2H-MoS$_{2}$, manganese at an interstitial site (Mn$_{i}$) / HSE06 (remark: this charge state isn't settled) / closest manganese–sulfur distance, charge state +2 2.47 Å / closest manganese–sulfur distance, charge state 0 2.46 Å / closest manganese–sulfur distance, charge state -1 2.43 Å